Calculations on Al3NTe3 [Cm] with r2SCAN+rVV10 yield a density of 4.29 g/cm³, an energy above competing phases of 105 meV/atom and a cohesive energy of 4.11 eV/atom. Calculations on HgTl2Te [P4/mmm] with r2SCAN+rVV10 yield a density of 10.15 g/cm³, a cohesive energy of 2.18 eV/atom and a states at Fermi level of 0.215 per eV per atom. With r2SCAN+rVV10, we obtain for WZn3As4 [P-1] a density of 7.75 g/cm³ and an energy above competing phases of 94 meV/atom. Calculations on MnZrGeN3 [P63mc] with r²SCAN yield a density of 5.97 g/cm³, an energy above competing phases of 175 meV/atom, a cohesive energy of 5.30 eV/atom and a states at Fermi level of 0.23 per eV per atom. With r2SCAN+rVV10, we obtain for ZrTaV2Se6 [P-1] a density of 6.77 g/cm³, an energy above competing phases of 42 meV/atom, a cohesive energy of 5.20 eV/atom and a states at Fermi level of 0.28 per eV per atom. Calculations on FeSb3O6 [P2_1/c] with r2SCAN+U+rVV10 yield a density of 5.87 g/cm³ and an energy above competing phases of 40 meV/atom. Calculations on NiSc2S4 [Imma] with r²SCAN yield a density of 3.26 g/cm³ and a cohesive energy of 5.13 eV/atom. Calculations on SrCu3O3 [I-4m2] with r²SCAN yield a density of 5.12 g/cm³, an energy above competing phases of 114 meV/atom, a cohesive energy of 4.36 eV/atom and a states at Fermi level of 0.06 per eV per atom. Calculations on Bi2SnTe5 [C2] with r2SCAN+rVV10 yield a density of 7.19 g/cm³, an energy above competing phases of 13 meV/atom, a cohesive energy of 2.87 eV/atom and a states at Fermi level of 0.04 per eV per atom. With r²SCAN, we obtain for NaBaTaVO6 [P4/nmm] a density of 6.64 g/cm³, an energy above competing phases of 78 meV/atom and a cohesive energy of 6.18 eV/atom. With r²SCAN, we obtain for Cs3Bi2Cu3S6 [C2/m] a density of 5.40 g/cm³, an energy above competing phases of 51 meV/atom and a cohesive energy of 3.30 eV/atom. Calculations on SrCoO2 [I-42d] with r2SCAN+U yield a density of 5.26 g/cm³ and an energy above competing phases of 89 meV/atom. Calculations on AuGaSiF6 [P3] with r²SCAN yield a density of 4.97 g/cm³, an energy above competing phases of 63 meV/atom, a cohesive energy of 4.49 eV/atom and a states at Fermi level of 0.06 per eV per atom. Calculations on LaW2N3 [Cmmm] with r²SCAN yield a density of 11.41 g/cm³, a cohesive energy of 6.69 eV/atom and a states at Fermi level of 0.25 per eV per atom. With r²SCAN, we obtain for Li2Nb3O3 [Amm2] a density of 6.01 g/cm³, an energy above competing phases of 65 meV/atom, a cohesive energy of 5.79 eV/atom and a states at Fermi level of 0.27 per eV per atom. Calculations on BeO [Pnma] with r²SCAN yield a density of 2.71 g/cm³, an energy above competing phases of 68 meV/atom and a cohesive energy of 6.23 eV/atom. When BeO (P63mc) is measured, the cohesive energy is 283 kcal/mol (four-coordinate structure). When BeO (wurtzite, P63mc) is measured, the density is 3.025 g/cm³ (single crystal). With r2SCAN+U, we obtain for Ni5GeO4(BO3)2 [C2/c] a density of 5.46 g/cm³ and an energy above competing phases of 42 meV/atom. With r²SCAN, we obtain for Ag3GaI6 [C2] a density of 4.99 g/cm³, an energy above competing phases of 21 meV/atom and a cohesive energy of 2.31 eV/atom. Calculations on ZrAg3Si [C2/m] with r²SCAN yield a density of 8.39 g/cm³, an energy above competing phases of 135 meV/atom, a cohesive energy of 4.05 eV/atom and a states at Fermi level of 0.42 per eV per atom. Calculations on Sc2Si [Pmma] with r²SCAN yield a density of 3.20 g/cm³, an energy above competing phases of 35 meV/atom, a cohesive energy of 4.93 eV/atom and a states at Fermi level of 0.57 per eV per atom. Calculations on BiSc3Te6 [R3m] with r2SCAN+rVV10 yield a density of 5.89 g/cm³, an energy above competing phases of 49 meV/atom and a cohesive energy of 4.12 eV/atom. Calculations on BaCeCl5 [C2/c] with r2SCAN+U yield a density of 3.94 g/cm³ and an energy above competing phases of 3 meV/atom. Calculations on LiCaAs [P-62m] with r²SCAN yield a density of 3.24 g/cm³, an energy above competing phases of 5 meV/atom and a cohesive energy of 3.41 eV/atom. Calculations on beta-MoB2 [R-3m] with r²SCAN yield a density of 7.14 g/cm³, an energy above competing phases of -51 meV/atom, a cohesive energy of 6.45 eV/atom and a states at Fermi level of 0.30 per eV per atom. Experimentally, it has a density of 7.12 g/cm³ (rhomb). Experimentally, MoB2 (phase not stated) has a cohesive energy of 446.1 kcal/mol (derived from formation enthalpy at 298 K). Calculations on ordered Cs2SbI0.5BrCl4.5 [I-4m2] with r²SCAN yield a density of 3.69 g/cm³, an energy above competing phases of 12 meV/atom and a cohesive energy of 2.82 eV/atom. With GGA-PBEsol, we obtain for V2Ru3Sb [P-3m1] a density of 10.27 g/cm³, an energy above competing phases of 128 meV/atom and a states at Fermi level of 1.35 per eV per atom. With r²SCAN, we obtain for Zr2VSi [P-421m] a density of 5.98 g/cm³, an energy above competing phases of 53 meV/atom, a cohesive energy of 5.75 eV/atom and a states at Fermi level of 0.64 per eV per atom. Calculations on YMg2PO6 [R-3] with r2SCAN+rVV10 yield a density of 4.29 g/cm³, an energy above competing phases of 369 meV/atom and a cohesive energy of 5.72 eV/atom. Calculations on Y2V3Ni [C2] with r²SCAN yield a density of 5.67 g/cm³, an energy above competing phases of 216 meV/atom, a cohesive energy of 4.40 eV/atom and a states at Fermi level of 0.84 per eV per atom. Calculations on Cs4HgS2 [R-3m] with r2SCAN+rVV10 yield a density of 4.79 g/cm³ and a cohesive energy of 2.48 eV/atom. Calculations on perovskite ScVO3 with r2SCAN+U yield a density of 4.62 g/cm³ and an energy above competing phases of 35 meV/atom. Calculations on Ti2PN [P4/nmm] with r2SCAN+rVV10 yield a density of 4.38 g/cm³, an energy above competing phases of 333 meV/atom, a cohesive energy of 5.89 eV/atom and a states at Fermi level of 0.43 per eV per atom.